[PBEsol] Co (Fm-3m), in shear on (111) along [1-10], other stresses relaxed: magnetic moment (per 1-atom cell, at 0% shear strain) = 1.61 μB, magnetic moment (per 1-atom cell, at 1.4% shear strain) = 1.61 μB, magnetic moment (per 1-atom cell, at 3.5% shear strain) = 1.61 μB, magnetic moment (per 1-atom cell, at 7% shear strain) = 1.62 μB, magnetic moment (per 1-atom cell, at 10.5% shear strain) = 1.62 μB, magnetic moment (per 1-atom cell, at 12.2% shear strain) = 1.63 μB